crystal; space group; system; theory; remark; result
2H-WS2; P63/mmc; Nb on W's site next to interstitial H, 2H polytype, at the measured lattice, charge 0, atom: Nb with 1 H at 1.90 Å and 6 S at 2.43 to 2.47 Å, part of the defect; r2SCAN; -; Bader charge of Nb (ground state) 1.65 e
Nb(110) (clean surface); -; "surface Nb atom (bonded to 10 Nb, and to Mo and 2 Cl of the adsorbate; level with the adsorbate-free surface's top heavy atom; one of 4 alike) beside the adsorbed product of the step MoCl5 → MoCl4* + Cl*, adsorption density 0.81 nm⁻²"; r2SCAN on r2SCAN+rVV10 geometries; the product may have lower forms; "Bader charge of Nb (ground state) 0.34 e; Bader charge of Nb (with the core hole, counting its charge) -0.23 e; range of the initial-state Nb 3d5/2 shifts over the like atoms (highest less lowest) 0.39 eV"
monoclinic ZrO2; P2_1/c, no. 14; N(O)–Nb(Zr) center, charge 0, on the O site with 4 Zr at 2.15 to 2.27 Å, atom: Nb with 1 N at 1.95 Å and 6 O at 1.97 to 2.26 Å, part of the defect; r2SCAN; -; Bader charge of Nb (ground state) 2.72 e